Calculated properties

When Hf3ZrGeSi (space group C2) is calculated with DFT (r2SCAN), the avg. distance from Hf to its 15 NNs is 3.197 Å and the avg. distance from Zr to its 15 NNs is 3.198 Å. When Hf2ScMn3Ge3 (space group Amm2) is calculated with DFT (r2SCAN), the avg. distance from Hf to its 15 NNs is 3.098 Å.